First-principles data

According to PBEsol, tetragonal Co4Rh3Ni (P4mm) (-1.5% uniaxial strain parallel to [110]) has a density of states N(E) averaged over approximately E_F ± 0.2 eV of 1.440 states/eV per atom, a spin polarization near the Fermi level of -21.71 %, a maximum local spin moment of 1.659 μB, an E_strain of 1.996 meV/atom and a uniaxial stress (tension positive) of -3.563 GPa. According to SCAN+rVV10, trigonal WTiS2Se2 (P-3m1) has a density of states N(E) averaged over approximately E_F ± 0.2 eV of 0.293 states/eV per atom. At the r2SCAN level, tetragonal Cd2Ba2Sb2O (I4/mmm) shows a density of states N(E) averaged over approximately E_F ± 0.2 eV of 0.180 states/eV per atom. According to HSE06, rock-salt GaTe (Fm-3m) (+1% uniaxial strain along [110], other dimensions held) has a density of states N(E) averaged over approximately E_F ± 0.2 eV of 0.393 states/eV per atom and a ⟨v_F⟩ of 11.48 10⁵ m/s. According to r2SCAN, Nb7Ru (Im-3m) has a density of states N(E) averaged over approximately E_F ± 0.2 eV of 1.071 states/eV per atom. At the optB88-vdW level, tetragonal La4O3 (I4/mmm) (+1% equibiaxial strain in (001)) shows a density of states N(E) averaged over approximately E_F ± 0.2 eV of 0.767 states/eV per atom. At the vdW-DF2 level, orthorhombic Pt3Se (Cmcm) shows a density of states N(E) averaged over approximately E_F ± 0.2 eV of 0.713 states/eV per atom. According to r2SCAN+SOC, orthorhombic AuPtCa2 (Amm2) (-1.2% uniaxial strain parallel to [100]) has a density of states N(E) averaged over approximately E_F ± 0.2 eV of 0.346 states/eV per atom, a ⟨v_F⟩ of 6.667 10⁵ m/s, an E_strain of 0.608 meV/atom and a uniaxial stress (tension positive) of -0.568 GPa. When CoPd (phase not stated) is measured, the ordered moment is 2 μB (for Co, neutron diffraction). At the r2SCAN level, CoPd (Pnma) shows a density of states N(E) averaged over approximately E_F ± 0.2 eV of 0.615 states/eV per atom, a spin polarization near the Fermi level of -63.81 % and a maximum local spin moment of 2.174 μB. At the SCAN+rVV10 level, tetragonal VBAsO (P4/nmm) shows a density of states N(E) averaged over approximately E_F ± 0.2 eV of 0.305 states/eV per atom, a spin polarization near the Fermi level of 81.82 % and a maximum local spin moment of 2.313 μB. At the PBEsol+SOC level, NbAgCu4 (F-43m) shows a density of states N(E) averaged over approximately E_F ± 0.2 eV of 0.488 states/eV per atom. According to r2SCAN, hexagonal NiMnSi has a density of states N(E) averaged over approximately E_F ± 0.2 eV of 0.571 states/eV per atom, a spin polarization near the Fermi level of -53.30 % and a maximum local spin moment of 3.560 μB. At the r2SCAN level, rhombohedral WTa3B3 (R3m) (+0.75% uniaxial strain parallel to [0001]) shows a density of states N(E) averaged over approximately E_F ± 0.2 eV of 0.388 states/eV per atom, an E_strain of 0.607 meV/atom and a uniaxial stress (tension positive) of 2.196 GPa. According to SCAN, hexagonal AlB3N3Sb (P-6m2) (constrained to the AlB3N3As lattice) has a density of states N(E) averaged over approximately E_F ± 0.2 eV of 0.102 states/eV per atom. According to r2SCAN, rhombohedral ZnPt4Hf2Mg (R-3m) (under uniaxial strain of +2.4% in the [0001] direction, other dimensions fixed) has a density of states N(E) averaged over approximately E_F ± 0.2 eV of 0.470 states/eV per atom, an E_strain of 6.925 meV/atom and a uniaxial stress (tension positive) of 5.210 GPa. According to LDA, TiCr2S6 (C2/m) (+1.5% uniaxial strain along [010], other dimensions held) has a density of states N(E) averaged over approximately E_F ± 0.2 eV of 0.470 states/eV per atom, a spin polarization near the Fermi level of 64.11 % and a maximum local spin moment of 2.643 μB. At the mBEEF level, W2TaSe6 (Cm) (on the lattice of W2VSe6) shows a density of states N(E) averaged over approximately E_F ± 0.2 eV of 0.388 states/eV per atom. According to r2SCAN, monoclinic WVTa2C3 (Cm) has a density of states N(E) averaged over approximately E_F ± 0.2 eV of 0.337 states/eV per atom. At the r2SCAN level, tetragonal Ca4Zn2N2BiSb (P4/mmm) (under +1.5% shear between [001] and [110]) shows a density of states N(E) averaged over approximately E_F ± 0.2 eV of 0.093 states/eV per atom, an E_strain of 0.868 meV/atom and a shear component of the stress tensor of 0.900 GPa. At the AM05 level, hexagonal TiKCl3 (P6_3/mmc) shows a density of states N(E) averaged over approximately E_F ± 0.2 eV of 0.418 states/eV per atom, a spin polarization near the Fermi level of 81.87 % and a maximum local spin moment of 0.815 μB. According to r2SCAN, Nb6Cr (C2/m) (+2% biaxial strain in the (010) plane) has a density of states N(E) averaged over approximately E_F ± 0.2 eV of 1.203 states/eV per atom, an E_strain of 8.169 meV/atom and an average in-plane stress (σ_xx + σ_yy)/2 (tensile > 0) of 3.910 GPa. At the OFR2 level, trigonal PdCo4Mn (P3m1) shows a density of states N(E) averaged over approximately E_F ± 0.2 eV of 1.121 states/eV per atom, a spin polarization near the Fermi level of -23.25 % and a maximum local spin moment of 3.041 μB. At the BLYP level, orthorhombic Pd2Fe5Mn (Pmmm) shows a density of states N(E) averaged over approximately E_F ± 0.2 eV of 0.809 states/eV per atom, a spin polarization near the Fermi level of -63.79 % and a maximum local spin moment of 3.583 μB. At the MS2 level, tetragonal CuPdPtFe (I-4m2) shows a density of states N(E) averaged over approximately E_F ± 0.2 eV of 0.414 states/eV per atom, a ⟨v_F⟩ of 5.550 10⁵ m/s, a spin polarization near the Fermi level of -35.76 % and a maximum local spin moment of 3.227 μB.